Within mBJ, hexagonal Li₃Sb (P6₃/mmc) is found to have a hole effective mass (harmonic mean over directions) of 0.516 m0.